compound & symmetry & case & method & remark & result \\
\hline
an O dangling bond (backed by two Hf) near the interface of amorphous HfO2 on monolayer WS2 & - & 1.2 Å into the amorphous HfO2 from interface 2 & TASK & one site in one model; one charge is only metastable; the defect moves or rebonds away from this site; the same calculation in HSE06 missed its lab check & ε(+1/-1) − E$_{VBM}$ (monolayer WS$_{2}$) -0.10 eV \\
the transition state of the gas-phase protolysis Pt(MeCp)(CH3)3 + HBr → Pt(MeCp)(CH3)2Br + CH4 & - & singlet path, step 2 of 2 & ωB97X-D3(BJ) & - & H-C internuclear distance for the bond formed in going from reactants to products 1.14 Å; bond order (Mayer) of the H–C bond formed on going from reactants to products 0.77 \\
polar orthorhombic (Pca21) Hf0.5Zr0.5O2 with Ca on 6.25% of the cation sites and Ta on 12.5% of the cation sites & - & stress-free, one quasi-random Hf13Zr13Ta4Ca2O64 cell, uniform polarization reversal through the tetragonal structure & r²SCAN+rVV10 & the tetragonal structure is distorted & V/N$_{cation}$ at the transition state 33.72 Å3; theoretical band gap E$_{g}$ (at the transition state) 4.18 eV \\
Si DB backed by three O atoms near the Si(110)/SiO$_{2}$ interface & - & 4.3 Å into the amorphous SiO2 from interface 2, total charge 0, reaction: Si-H + H′2 → Si-H′ + HH′ & DFT-r2SCAN & one path at one site in one model; the same calculation in HSE06 missed its lab check & initial-state energy relative to the isolated neutral passivated site and gas-phase H$_{2}$ 0.20 eV; energy at the top of the reaction barrier, taking the isolated uncharged passivated site plus H$_{2}$ in vacuum as zero 2.62 eV; E$_{FS}$ relative to isolated neutral passivated site + H$_{2}$(g) 0.11 eV \\
an O vacancy near the interface of orthorhombic HfO2(100) on amorphous Al2O3 & - & 2.8 Å into the orthorhombic HfO2 from interface 2, at a site bonded to 4 Hf & TASK & one site in one model; the same calculation in HSE06 missed its lab check & thermodynamic transition level (0/-1) with respect to the valence band maximum of orthorhombic HfO$_{2}$ 4.90 eV; thermodynamic transition level (-1/-2) with respect to the valence band maximum of orthorhombic HfO$_{2}$ 5.38 eV \\
amorphous HfO$_{2}$ with a surface OH density of 6.7 nm⁻² & - & N atom (bonded to H and 2 C, and to Hf of the surface) of intact adsorbed HNEtMe, 0.84 nm⁻² coverage & PBEsol ΔSCF on r²SCAN+rVV10 geometries & not checked against measurements; one small patch, and a learned potential made the glass & core-level N 1s binding-energy shift (relative to N bonded to H and 2 C in gaseous HNEtMe) -0.22 eV \\
gas-phase formation of SiH$_{2}$F$_{2}$ and BH$_{2}$F from SiHF$_{3}$ and BH$_{3}$ via ligand exchange & - & - & PW6B95-D3(BJ)//ωB97X-D3(BJ) & not checked against measurements & ΔH‡(298 K) relative to separated reactants on the singlet surface 45.1 kJ/mol \\
an O vacancy with added H near the interface of amorphous HfO2 on amorphous In3GaZn2O8 & - & 0.1 Å into the amorphous HfO2 from interface 1 & DFT-HSE06 & one site in one model; the defect moves or rebonds away from this site; a lower structure may be missing; the passivant doesn't stay bonded at the defect; binding against interstitial H probably comes from the glass's unlike sites, not an attraction; includes a wider rearrangement of the stack; not checked against measurements & E$_{bind}$ (> 0 if bound) relative to interstitial H 5.6 Å into amorphous HfO$_{2}$, E$_{F}$ at mid-gap (a-In$_{3}$GaZn$_{2}$O$_{8}$) 0.53 eV \\
TiB2 & P6/mmm & Sn on Ti's site & DFT-r2SCAN & - & Bader charge on Sn 1.41 e; local magnetic moment on Sn 0 μ_B; defect relaxation volume 6.0 Å3; shortest Sn-B interatomic distance 2.45 Å; shortest Sn-Ti interatomic distance 3.02 Å \\
β-phase Si$_{3}$N$_{4}$ (0001) surface with areal densities of 6.0 NH$_{2}$/nm² and 6.0 NH/nm² & - & band of the N-H stretch of hydrogen-bonded NH2 bonded to Hf and Si (the higher in wavenumber of 2 such; one mode per cell) at the reacting site after the step N-HfCl(NH2)2* + NH3 → N-Hf(NH2)3* + HCl (earlier: HfCl4 binds at N-H and loses Cl as HCl, then NH3 replaces the grafted group's Cl with NH2, releasing HCl (twice)), in-plane cell area of 1.5 nm² & rev-vdW-DF2 & such values missed their lab check in r2SCAN+rVV10; the product may have lower forms & ν̃_harm 3240 cm⁻¹ \\
Si-substituted BAs (F-43m, As-site dopant fraction 3.12%, dopant concentration 1.1×10²¹ cm⁻³) & - & without spin-orbit coupling, periodic arrangement of neutral dopant atoms, undoped bulk r2SCAN cell dimensions & DFT-r2SCAN & not checked against measurements & cell volume times rms matrix element of the dopant potential between valence states separated by 0.66 Å⁻¹ and lying 0.48 eV from the band edge 42 eV Å³ \\
wurtzite-phase Al$_{0.67}$Sc$_{0.33}$N (0001) layer between two grounded Ti-terminated TiN (111) contacts & - & 8 cation planes thick, ordered alloy with zigzag chains of the rarer cation, rock-salt TiN strained to fit the film, abrupt single-domain model, with W in place of the metal of the electrode's first plane at its top interface, polarized toward the top interface, at the interface that the polarization points away from & r²SCAN+rVV10 & not checked against measurements; the electrode is strained by up to 5.6%; an electrode reconstructed & number of contacts per unit area between film Sc and electrode Ti atoms 14.5 per nm²; d$_{min}$(Sc_film–Ti_electrode) 2.69 Å; avg. contact length, film Sc to electrode Ti 3.18 Å \\
near-interfacial aluminum vacancy in the Al$_{2}$O$_{3}$/Al$_{0.25}$Ga$_{0.75}$N(0001) system & - & 0.8 Å into Al$_{0.25}$Ga$_{0.75}$N from interface 1, Ga-polarity (0001) face of Al$_{0.25}$Ga$_{0.75}$N touching Al$_{2}$O$_{3}$, 3 bonds to N and 1 to O & DFT-HSE06 & one site in one model; this method missed its lab check & A$_{iso}$(14N) of the atom with the highest spin population, q = -2 30.8 MHz \\
Si$_{0.5}$Ge$_{0.5}$(100) with Si–OH and Ge–H on every dimer, alternating between the two sides of the row & - & etch step (*GeH)(*Si)2Si(OH) + HF(g) + HF(g) → (*GeH)(*Si)2SiF + HF(g) + H2O(g) (HF replacing OH, with a second HF as the proton's relay), Si site with initial bond lengths Si–O 1.66 Å, Si–Si 2.35 and 2.36 Å, Si–Ge 2.47 Å, cleavage of the 1.66 Å bond, 1.22 nm² surface cell & RPBE//r²SCAN+rVV10 & not checked against measurements; one random arrangement of the alloy & coadsorption energy E$_{coads}$ of both reactant molecules (negative = bound) -0.68 eV; ΔE (separated reactants → separated products) -0.45 eV; E(adsorbed products) − E(separated reactants) -0.61 eV; energy required to desorb both gaseous products 0.16 eV \\
In$_{2}$O$_{3}$(111) (bixbyite, clean surface) & - & intact adsorbed HfCl4, 0.56 nm⁻² coverage & r²SCAN on r²SCAN+rVV10 geometries & partly dissociated, with a bond stretched by over 18%; at best metastable, as a reacted form is lower & adsorbate-induced vacuum level shift relative to the adsorbate-free surface 0.66 eV \\
amorphous InGaZnO_x (In/Ga/Zn molar ratio 1/2/1) & - & O atom (of those within 4 Å) whose 1s level changes most at an O vacancy holding one H (charge -1; with two electrons trapped on metals) & DFT-r2SCAN & such values missed their lab check; a learned potential made the glass; some sites may ionize in a larger cell; some sites aren't minima in HSE06; some sites include a lasting rearrangement of the glass; most sites are probably less stable than at charge +1 & size of the quadrupole coupling C_Q of ¹⁷O, mean over the 4 sites where it's bonded to 1 In, 1 Ga and 1 Zn 3.85 MHz \\
Si$_{2}$N$_{2}$O & Cmc2$_{1}$ & sinoite structure, axes c < b < a, shear on (001) along [010], other stresses relaxed & RPBE & - & Cauchy shear stress τ under 1.4% shear deformation 1.83 GPa; Cauchy shear stress τ under 3.5% shear deformation 4.55 GPa; Cauchy shear stress τ under 7% shear deformation 8.93 GPa; Cauchy shear stress τ under 10.5% shear deformation 13.0 GPa; Cauchy shear stress τ under 14% shear deformation 16.5 GPa; Cauchy shear stress τ under 17.5% shear deformation 19.5 GPa \\
amorphous InGaZnO4 of low density (5.24 g/cm³) & - & In atom (neighbours O at 2.05, 2.06, 2.17 and 2.24 Å; nearest metal Zn at 3.00 Å; 4.99 Å from the defect) at an O vacancy with one H 3.9 Å away (charge 0; as H on metal; the missing O was bonded to 1 In, 2 Ga and 1 Zn; the metals nearest to the vacant site are In at 2.0 Å, Zn at 2.3 Å, Zn at 2.4 Å, In at 2.6 Å and Zn at 3.5 Å) & DFT-r2SCAN & a learned potential made the glass; it may ionize in a larger cell; this form is never the stable one in HSE06 & N$_{s}$↑ − N$_{s}$↓ in the atom's PAW sphere 0.008 electrons; α minus β p-electron population in the atom's PAW sphere 0.002 electrons; d component of the site-projected spin magnetisation (PAW sphere) 0.000 electrons \\
amorphous InGaZnO_x (In/Ga/Zn molar ratio 1/1/2) & - & O atom (neighbours Ga at 1.84 Å (which has 4 O), Zn at 1.91 Å (4 O), Zn at 1.93 Å (4 O)), sample 5, generated by quenching, no defect introduced, smeared by 1 eV, energy axis anchored to the peak position measured for ZnO & r²SCAN with a full core hole & such values missed their lab check; a learned potential made the glass & onset energy of the oxygen K-edge NEXAFS spectrum at the 0.25 Mb level 532.11 eV; O K-edge XAS centroid (528–548 eV) 538.60 eV; position of the only O K-edge absorption peak 536.6 eV \\
Si dangling-bond defect (nearest neighbors: two O, one Si) near the Si$_{0.75}$Ge$_{0.25}$(110)/SiO$_{2}$ interface with the Si$_{0.75}$Ge$_{0.25}$ epitaxially strained to Si & - & 1.4 Å into the amorphous SiO2 from interface 1, total charge 0, reaction: Si• + H2S → Si-SH + H & DFT-HSE06 & one path at one site in one model; the bonds that change differ from those named; the released atom ends up bonded, not free; an end point may not be fully relaxed; not checked against measurements & final-state energy relative to the isolated neutral dangling bond and gas-phase H$_{2}$S -0.47 eV \\
nitrided SiO$_{2}$ on the (0001) and (000-1) faces of 4H-SiC & - & N atom (bonded to 3 Si at 1.78 to 1.80 Å; 2.8 Å from the defect's centre; 1.0 Å into the 4H-SiC from the interface at the C face (000-1) of 4H-SiC) at interstitial H (charge -1; 0.5 Å into the amorphous SiO2 from the interface at the C face (000-1) of 4H-SiC) in a stack & PBEsol ΔSCF on HSE06 geometries & atoms' shifts narrowly missed their lab check; one small model of the interface; its carriers may lie in a trap of the stack's own; the H stays a proton, with its electrons on the stack's own atoms & N 1s CLS vs. the same atom with the defect absent -0.57 eV; initial-state N 1s binding energy shift relative to the same atom in the defect-free structure -0.59 eV; final-state component of the N 1s CLS vs. the same atom in the defect-free cell 0.02 eV \\
interstitial H in a heterostructure of amorphous Al$_{2}$O$_{3}$ between TiN(001) electrodes carrying 5.2 extra O per square nanometre & - & interface 1, 4.4 Å from the electrode's outer plane, in the amorphous Al$_{2}$O$_{3}$ film, 8.6×10¹³ /cm² & DFT-HSE06 & one site in one model; includes another atom's leaving its site & Bader electrons gained by the electrode from the defect 0.48; shortest interatomic distance from the H atom to a bonded neighbor, O 0.960 Å; Bader effective charge of the H atom (negative = electrons gained) 0.60 e \\
BN & F-43m & Mg on B's site next to a vacancy of N, charge -1, spin 1/2, about Cs symmetry, nucleus: N with 4 B at 1.54 to 1.58 Å, 1.54 Å from the atom with the most spin, mean of 2 alike & DD-PBE0 on HSE06 geometries & - & ¹⁴N isotropic hyperfine coupling constant 6.44 MHz; dipolar hyperfine coupling T of ¹⁴N (A∥ = A$_{iso}$ + 2T) 1.76 MHz; ¹⁴N nuclear quadrupole coupling constant 0.19 MHz; integrated spin magnetization in the atom's Voronoi volume 0.029 electrons \\
amorphous Ga2O3 & - & Ga atom (bonded to 5 O; to 6 O without the defect; 3.84 Å from the defect) at an O vacancy (charge +2; the missing O was bonded to 4 Ga; nearest metals Ga at 2.1 Å, Ga at 2.1 Å, Ga at 2.3 Å, Ga at 2.4 Å and Ga at 3.1 Å) & DFT-r2SCAN & not checked against measurements; a learned potential made the glass; without the cell's charged background, about 0.2 eV higher per unit of positive charge; with the core hole its sign may differ & initial-state Ga 1s core-level shift (CLS) from the mean Ga binding energy in the defect-free film -0.05 eV; initial-state Ga 1s core-level shift (CLS) from the same atom's binding energy in the pristine structure 0.27 eV \\